Simulation summary

formula & space group & case & theory & vacuum work function [eV] \\
\hline
LaPd5Al2 & I4/mmm & (100) surface, 6.2 Å film & HSE06 & 3.90 \\
Co3Si & I4/mmm & (100) surface, 3.5 Å film & PBEsol+SOC & 4.79 \\